First-principles data

Q: What does MACE-MPA-0 (machine-learned potential) give for cubic Zn2PbO4 [Fd-3m, No. 227] (remark: without LO-TO splitting)?
A: The top optical phonon is 549 cm⁻¹.

Q: What does DFT-PBEsol give for trigonal In3SbTe2 [P-3m1, No. 164]?
A: The resistivity at 300 K is 15.1 μΩ cm.

Q: What does DFT-r2SCAN give for orthorhombic Cu2VTe2S2 [Cmm2, No. 35]?
A: The density of states within about 0.4 eV of the Fermi level is 0.478 states/eV per atom.

Q: What does rVV10 give for monoclinic In3Ga3SSe5 [Cm, No. 8]?
A: The energy of formation is -0.53 eV per atom.